Crystal; Symmetry; Case; Method; Remark; Result; lab value
Cu2NiMn; I4/mmm, tetragonal; substitutional vanadium impurity at the manganese site, 1 in 9; DFT-r2SCAN; -; substitutional energy 0.63 eV; -
TaPt3Se8; P-3m1; neutral Se vacancy (site 4 of 4), 36-atom cell, from the pure elements; PET-MAD-S 1.6 (machine-learned potential); doubtful: it includes the strain energy of another functional's geometry; defect formation enthalpy ΔH_f 1.98 eV; -
V6B3C; C2/m; -; DFT-r2SCAN; -; "average distance d_avg from C to the 6 nearest atoms 2.007 angstrom; average distance d_avg from B to the 6 nearest atoms 2.179 angstrom"; -
Al2CuPd6; Fmmm, orthorhombic; -; r2SCAN+D3(BJ)-ATM; -; D(E) averaged from about 0.2 eV below to about 0.2 eV above E_F 0.317 states/eV per atom; -
AlIn3ScN5; Imm2, orthorhombic; (100) facet, 6.9 Å film; DFT-PBEsol; -; surface energy 1.47 J/m^2; -
Al3CuFe2; -; (110)-oriented film, about 8 Å thick, with Au for the outermost Cu; HSE12s; -; "D(E) averaged from about 0.2 eV below to about 0.2 eV above E_F 0.181 states/eV per atom; spin polarization near E_F -8.21 %; highest spin moment of any atom 3.033 μ_B"; -
Zn2SrGeSi; I4mm, tetragonal; neutral silicon-site vacancy, 25-atom cell; DFT-PBEsol; -; D(E) averaged from about 0.4 eV below to about 0.4 eV above E_F 0.249 states/eV per atom; -
InCuNi2; I4/mmm, tetragonal; -; optB88-vdW; -; lowest zone-center optical phonon frequency (negative if imaginary) 134.5 1/cm; -
OsW2Te4; P-1, triclinic; -; PBEsol+U; -; m_h* (harmonic average over directions) 0.564 m_e; -
BaSrCu2Si2; -; (11-20) film, about 8 Å thick, with La for the outermost Ba; DFT-r2SCAN; -; D(E) averaged from about 0.2 eV below to about 0.2 eV above E_F 0.728 states/eV per atom; -
RuLaGe3; I4mm, tetragonal; -; DFT-HSE06; doubtful: it includes the strain energy of another functional's geometry; heat of formation -0.72 eV per atom; -
La2ScTaO7; Imma; Sn substituting for Sc, 1 in 4; DFT-PBEsol; -; "total magnetic moment per cell 0.996 μ_B; highest spin moment of any atom 0.088 μ_B"; -
GaAgP2S6; C2, monoclinic; two-dimensional structure, 2 layers; HSE06+D3; doubtful; m_h* (harmonic average over directions) 0.748 m_e; -
Sc8Ag4Zn3Cd; Fmm2; -; DFT-r2SCAN; -; "theoretical density 5.795 g/cc; mean nearest-neighbour distance 2.919 angstrom; a-axis length 6.821 angstrom; b-axis length 9.620 angstrom; c-axis lattice parameter 19.21 angstrom; average distance d_avg from Zn to the 14 nearest atoms 3.132 angstrom"; -
Rb4SeTe; R-3m; -; DFT-HSE06; -; volume 47.9 Å3/atom; -
RuB; Immm, orthorhombic; -; MACE-MPA-0 (machine-learned potential); -; volume 10.4 Å3/atom; -
Bi3AsTe3; P21/m, monoclinic; (010) facet, 4.3 Å film; BLYP; doubtful: it includes the strain energy of another functional's geometry; surface energy -0.02 J/m^2; -
VAgAl2; P4/mmm; (110) surface, 3.9 Å film; DFT-HSE06; -; E_vac − E_F 4.06 eV; -
SnCd2S2Se; P3m1, trigonal; (11-20) facet, 4.0 Å film; WC; -; valence band maximum below the vacuum level 5.50 eV; -
PtHf3S8; P2/m, monoclinic; two-dimensional structure, 1 layer; DFT-r2SCAN; -; average electron effective mass 0.58 m_e; -
Ga2PdY3Mg3; P31m, trigonal; neutral palladium-on-magnesium antisite, 27-atom cell; DFT-r2SCAN; -; "average outward movement of the atoms coordinating the defect site -0.047 angstrom; largest atomic shift in the host crystal 0.106 angstrom"; -
TaAu2Cu; P4/mmm; -; MS1; -; "D(E) averaged from about 0.2 eV below to about 0.2 eV above E_F 0.522 states/eV per atom; average Fermi velocity 6.597 10⁵ m/s"; -
ZnNaSO4F; C2/c, monoclinic; substitutional nitrogen impurity at the oxygen site (site 2 of 2), 1 in 16; r2SCAN0; -; "calculated E_gap (HOMO-LUMO) 4.077 eV; total magnetic moment per cell 1 μ_B; highest spin moment of any atom 0.563 μ_B"; -
Fe5B2Si; Fmmm, orthorhombic; substitutional palladium impurity at the iron site (4-fold site), 1 in 20; DFT-HSE06; doubtful; substitutional energy 0.88 eV; -
Cu2ZnCdGa2S6; P1; -; DFT-HSE06; -; calculated energy gap 1.65 eV; -
CrB-type VB; -; (100) facet, 6.0 Å film; DFT (LDA); -; calculated energy gap 0.00 eV; bulk VB (Cmcm): band gap 0 eV (metallic, no gap)
YH6Cu3O6Cl3; P-3m1, trigonal; substitutional selenium impurity at the chlorine site (14-fold site), 1 in 6; optPBE-vdW; not the ground state; "total magnetic moment per cell 5 μ_B; highest spin moment of any atom 0.599 μ_B"; -
Zr2Ti2C3; C2/m; (001) surface, 5.3 Å film; WC; -; D(E) averaged from about 0.2 eV below to about 0.2 eV above E_F 0.988 states/eV per atom; -
ZrSnBr6; R-3, rhombohedral; -; HISS; -; calculated energy gap 2.84 eV; -
Cr2Se2ClI; Pmm2, orthorhombic; -; TASK; -; calculated E_gap (HOMO-LUMO) 0.000 eV; -
RhNb; P21/m, monoclinic; (010) facet, 13.6 Å film; DFT-PBEsol; -; D(E) averaged from about 0.2 eV below to about 0.2 eV above E_F 1.020 states/eV per atom; -
AgBi3O4Br2; Amm2; Sn substituting for Bi (site 2 of 3), 1 in 9; PBE0-1/3; -; "calculated widest DOS gap near the Fermi level E_F 2.793 eV; calculated E_gap (HOMO-LUMO) 2.793 eV; total magnetic moment per cell 1 μ_B; highest spin moment of any atom 0.416 μ_B"; -